a-HfO2 (6.7 OH/nm²), Hf atom (bonded to 3 N and 5 C, and to O of the surface) of intact adsorbed HfCp(NMe2)3, areal coverage of 0.84 per square nanometer by r2SCAN ΔSCF on r2SCAN+rVV10 geometries (remark: its lab check passed, but had no case like this; one small patch, and a learned potential made the glass; its calibration, in a metal, may not carry over; at best metastable, as a reacted form is lower; a bond of the surface opens; less sure for a transition metal in a compound) -> binding energy E_b of the hafnium 4f7/2 level with respect to the vacuum level of the surface without adsorbates (calibrated to one measured line) 20.61 eV
clean NiSi(010) slab (Miller indices referred to the Pnma cell with b shortest), Hf atom (bonded to 4 Cl, and to 2 Ni and Si of the surface) of intact adsorbed HfCl4, areal coverage of 0.89 per square nanometer by r2SCAN ΔSCF on r2SCAN+rVV10 geometries (remark: its lab check passed, but had no case like this; the thin slab distorts; the surface is metastable, as it has a lower form; its calibration, in a metal, may not carry over; less sure for a transition metal in a compound) -> Fermi-referenced Hf 4f7/2 XPS binding energy calibrated to a single measured peak 16.30 eV
α-cristobalite SiO2(101) with 4.9 single silanols per nm², Hf atom (in C6H18HfMgN3O; bonded to O and 3 N) of the adsorbed product of the step Mg-O-H* + Hf(NMe2)4 → Mg-O-Hf(NMe2)3* + HNMe2 (earlier: MgCp2 binds at O-H and loses Cp as CpH, then H2O replaces the grafted group's Cp with OH, releasing CpH), coverage 0.61 per nm² by PBEsol ΔSCF on r2SCAN+rVV10 geometries (remark: its lab check passed, but had no case like this; its calibration, in a metal, may not carry over; the product may have lower forms; less sure for a transition metal in a compound) -> binding energy E_b of the hafnium 4f7/2 level with respect to the vacuum level of the surface without adsorbates (calibrated to one measured line) 20.61 eV
uncovered (111) face of copper, Hf atom (bonded to 3 N and 5 C) of intact adsorbed HfCp(NMe2)3, areal coverage of 0.67 per square nanometer by PBEsol ΔSCF on r2SCAN+rVV10 geometries (remark: its lab check passed, but had no case like this; its calibration, in a metal, may not carry over; less sure for a transition metal in a compound) -> Fermi-referenced Hf 4f7/2 XPS binding energy calibrated to a single measured peak 15.89 eV
bare monoclinic ZrO2(-111), Hf atom (bonded to 4 N, and to 2 O of the surface) of intact adsorbed Hf(NEtMe)4, coverage 0.75 per nm² by r2SCAN ΔSCF on r2SCAN+rVV10 geometries (remark: its lab check passed, but had no case like this; its calibration, in a metal, may not carry over; less sure for a transition metal in a compound) -> binding energy E_b of the hafnium 4f7/2 level with respect to the vacuum level of the surface without adsorbates (calibrated to one measured line) 20.49 eV
H-covered Si(100)-p(2×1) with all dimers doubly occupied (one H per dimer Si), Hf atom (in C9H24HfN3; bonded to 3 N, and to Si of the surface) of the adsorbed product of the step Si-H* + Hf(NEtMe)4 → Si-Hf(NEtMe)3* + HNEtMe, areal coverage of 0.85 per square nanometer by r2SCAN ΔSCF on r2SCAN+rVV10 geometries (remark: its lab check passed, but had no case like this; its calibration, in a metal, may not carry over; the product may have lower forms; less sure for a transition metal in a compound) -> binding energy E_b of the hafnium 4f7/2 level with respect to the vacuum level of the surface without adsorbates (calibrated to one measured line) 20.04 eV
gaseous hafnium tetrafluoride (HfF4), Hf atom (bonded to 4 F), isolated molecule by RPBE ΔSCF on r2SCAN+rVV10 geometries (remark: its lab check passed, but lacked some of these elements; its calibration, in a metal, may not carry over; less sure for a transition metal in a compound) -> hafnium 4f7/2 ionisation energy referred to the vacuum level and calibrated against one measured line 24.80 eV
(2×2)-O_hcp/Ru(0001) at θ_O = 0.25, Hf atom (bonded to 4 F, and to O of the surface) of intact adsorbed HfF4, areal coverage of 0.99 per square nanometer by PBEsol ΔSCF on r2SCAN+rVV10 geometries (remark: its lab check passed, but had no case like this; its calibration, in a metal, may not carry over; less sure for a transition metal in a compound) -> Fermi-referenced Hf 4f7/2 XPS binding energy calibrated to a single measured peak 16.17 eV
pristine TiN(100), Hf atom (in C6H18HfN3; bonded to 3 N, and to N of the surface) of the adsorbed product of the step Hf(NMe2)4 → Hf(NMe2)3* + NMe2*, areal coverage of 0.86 per square nanometer by RPBE ΔSCF on r2SCAN+rVV10 geometries (remark: its lab check passed, but had no case like this; the program warned about the relaxation's electronic state; its calibration, in a metal, may not carry over; the product may have lower forms; less sure for a transition metal in a compound) -> Fermi-referenced Hf 4f7/2 XPS binding energy calibrated to a single measured peak 15.39 eV
4H-SiC(0001), with one OH on each top Si atom, Hf atom (in C8H25HfN4; bonded to 4 N, and to O of the surface) of reacted Hf(NMe2)4 (turned into C8H25HfN4 (with H from the slab, on O)), coverage 1.02 per nm² by r2SCAN ΔSCF on r2SCAN+rVV10 geometries (remark: its lab check passed, but had no case like this; an idealized termination; its calibration, in a metal, may not carry over; other products may be lower; less sure for a transition metal in a compound) -> binding energy E_b of the hafnium 4f7/2 level with respect to the vacuum level of the surface without adsorbates (calibrated to one measured line) 20.83 eV
bare W(110), Hf atom (bonded to 4 Br, and to W of the surface) of intact adsorbed HfBr4, coverage 0.88 per nm² by r2SCAN ΔSCF on r2SCAN+rVV10 geometries (remark: its lab check passed, but had no case like this; its calibration, in a metal, may not carry over; at best metastable, as a reacted form is lower; less sure for a transition metal in a compound) -> Fermi-referenced Hf 4f7/2 XPS binding energy calibrated to a single measured peak 15.33 eV
uncovered (111) face of aluminum, Hf atom (bonded to 4 N, and to 2 Al of the surface) of intact adsorbed Hf(NMe2)4, areal coverage of 0.91 per square nanometer by PBEsol ΔSCF on r2SCAN+rVV10 geometries (remark: its lab check passed, but had no case like this; its calibration, in a metal, may not carry over; less sure for a transition metal in a compound) -> Fermi-referenced Hf 4f7/2 XPS binding energy calibrated to a single measured peak 15.54 eV
gaseous tetraethoxohafnium (Hf(OEt)4), Hf atom (bonded to 4 O), molecule in isolation by HSE06 ΔSCF on r2SCAN+rVV10 geometries (remark: its lab check passed, but lacked some of these elements; its calibration, in a metal, may not carry over; less sure for a transition metal in a compound) -> hafnium 4f7/2 ionisation energy referred to the vacuum level and calibrated against one measured line 21.37 eV
β-Si3N4(0001) termination carrying 6.0 NH2 + 6.0 NH per nm², Hf atom (in C6H23HfN6Ti; bonded to 3 N, and to 4 N of the surface) of the adsorbed product of the step Hf-N-H* + Ti(NMe2)4 → Hf-N-Ti(NMe2)3* + HNMe2 (earlier: HfCl4 binds at N-H and loses Cl as HCl, then NH3 replaces the grafted group's Cl with NH2, releasing HCl (three times)), areal coverage of 0.67 per square nanometer by PBEsol ΔSCF on r2SCAN+rVV10 geometries (remark: its lab check passed, but had no case like this; its calibration, in a metal, may not carry over; the product may have lower forms; less sure for a transition metal in a compound) -> binding energy E_b of the hafnium 4f7/2 level with respect to the vacuum level of the surface without adsorbates (calibrated to one measured line) 18.73 eV
hydroxylated (1-102) surface of α-Al2O3 with OH coverages of 4.1 nm⁻² (terminal) and 4.1 nm⁻² (bridging), Hf atom (in Cl3Hf; bonded to 3 Cl, and to 3 O of the surface) of the adsorbed product of the step O-H* + HfCl4 → O-HfCl3* + HCl, areal coverage of 0.82 per square nanometer by HSE06 ΔSCF on r2SCAN+rVV10 geometries (remark: its lab check passed, but had no case like this; its calibration, in a metal, may not carry over; the product may have lower forms; less sure for a transition metal in a compound) -> binding energy E_b of the hafnium 4f7/2 level with respect to the vacuum level of the surface without adsorbates (calibrated to one measured line) 22.58 eV
pristine MgO(100), Hf atom (bonded to 4 N, and to O of the surface) of intact adsorbed Hf(NMe2)4, areal coverage of 0.71 per square nanometer by r2SCAN ΔSCF on r2SCAN+rVV10 geometries (remark: its lab check passed, but had no case like this; its calibration, in a metal, may not carry over; less sure for a transition metal in a compound) -> binding energy E_b of the hafnium 4f7/2 level with respect to the vacuum level of the surface without adsorbates (calibrated to one measured line) 20.06 eV
uncovered (110) face of molybdenum, Hf atom (bonded to 10 C and 2 Cl, and to 2 Mo of the surface) of intact adsorbed HfCp2Cl2, areal coverage of 0.89 per square nanometer by RPBE ΔSCF on r2SCAN+rVV10 geometries (remark: its lab check passed, but had no case like this; its calibration, in a metal, may not carry over; at best metastable, as a reacted form is lower; less sure for a transition metal in a compound) -> Fermi-referenced Hf 4f7/2 XPS binding energy calibrated to a single measured peak 16.18 eV